First-principles data

GeSi7C8 [P3m1, No. 156], +0.75% shear strain between [1-100] and [0001]
functional: PBE
mean distance to the nearest neighbour: 1.899 Å
shortest distance from Si to its first shell of neighbours: 1.882 Å
longest distance from Si to its first shell of neighbours: 1.907 Å

Sn2PbSi2 [R3m], on the lattice of Sn2GeSi2
functional: PBEsol
mean distance to the nearest neighbour: 2.516 Å
mean distance from the Pb site to its 4 nearest neighbours: 2.651 Å

Sr2CaTi2O7 [I4mm], +1.5% uniaxial strain along [001], other dimensions held
functional: PBE
mean distance to the nearest neighbour: 2.110 Å
shortest distance from Ca to its first shell of neighbours: 2.425 Å
longest distance from Ca to its first shell of neighbours: 2.781 Å

CsLiAu2Cl6 [I-4m2], at 4.5 GPa
functional: r²SCAN
remark: doubtful
mean distance to the nearest neighbour: 2.594 Å

Sr2HfZrO6 [P4/mmm, No. 123], on the lattice of Ba2HfZrO6
functional: PBE
mean distance to the nearest neighbour: 2.279 Å
mean distance from the Sr site to its 12 nearest neighbours: 2.983 Å

Sc2In2Al3N7 [R3m, No. 160], -3% biaxial strain in the (0001) plane, other dimensions held
functional: r²SCAN
mean distance to the nearest neighbour: 2.112 Å
shortest distance from N to its first shell of neighbours: 2.043 Å
longest distance from N to its first shell of neighbours: 2.256 Å

MoReS4, two-dimensional structure, -1.2% biaxial strain in its plane
functional: PBE
mean distance to the nearest neighbour: 2.394 Å
height between the outermost atoms: 3.324 Å
shortest distance from Mo to its first shell of neighbours: 2.408 Å
longest distance from Mo to its first shell of neighbours: 2.458 Å

TaNbO4 [Pmmm], +2.4% uniaxial strain along [010], other dimensions held
functional: r²SCAN
mean distance to the nearest neighbour: 2.027 Å
shortest distance from Ta to its first shell of neighbours: 1.981 Å
longest distance from Ta to its first shell of neighbours: 2.111 Å

BaCaCd2O4 [P4/mmm, No. 123], on the lattice of SrCaCd2O4
functional: PBE
mean distance to the nearest neighbour: 2.317 Å
mean distance from the Ba site to its 8 nearest neighbours: 2.823 Å

Hf2ZrTiO8 [I-42m, No. 121], +3% biaxial strain in the (001) plane, other dimensions held
functional: PBE
mean distance to the nearest neighbour: 2.013 Å
shortest distance from Ti to its first shell of neighbours: 1.882 Å
longest distance from Ti to its first shell of neighbours: 1.882 Å

In3Ga2P5 [R3m, No. 160], +1.5% uniaxial strain along [11-20], other dimensions held
functional: PBEsol
mean distance to the nearest neighbour: 2.445 Å
shortest distance from P to its first shell of neighbours: 2.357 Å
longest distance from P to its first shell of neighbours: 2.553 Å

WCo2 [I4/mmm, No. 139]
functional: PBEsol
mean distance to the nearest neighbour: 2.495 Å
lattice constant a: 3.031 Å
lattice constant c: 7.803 Å
mean distance from the Co site to its 8 nearest neighbours: 2.513 Å

Li2AlPTe [P4/mmm], on the lattice of Li2GaPTe
functional: PBEsol
mean distance to the nearest neighbour: 2.553 Å
mean distance from the Al site to its 4 nearest neighbours: 2.523 Å

CoNiGeSi [P4mm, No. 99], +3% biaxial strain in the (100) plane, other dimensions held
functional: PBEsol
mean distance to the nearest neighbour: 2.407 Å
shortest distance from Co to its first shell of neighbours: 2.399 Å
longest distance from Co to its first shell of neighbours: 2.778 Å

Cu2InAlO4 [C2/m, No. 12], +1% biaxial strain in the (010) plane, other dimensions held
functional: PBEsol
mean distance to the nearest neighbour: 1.904 Å
shortest distance from O to its first shell of neighbours: 1.855 Å
longest distance from O to its first shell of neighbours: 2.204 Å

CdIn2GeO6 [P-6m2], on the lattice of ZnIn2GeO6
functional: LDA
mean distance to the nearest neighbour: 1.936 Å
mean distance from the Cd site to its 5 nearest neighbours: 2.078 Å